DFT results

V9Te8 in P1 | r2SCAN | m*_DOS (electrons): 8.5 mₑ | electron effective density of states (Nc) at 300 K: 6.2e+20 cm⁻³ | CB1–CB2 separation within the CBM spin channel: 0.21 eV | hole mass: 5.5 mₑ | hole density-of-states effective mass: 6.2 mₑ | VB effective density of states at 300 K: 3.9e+20 cm⁻³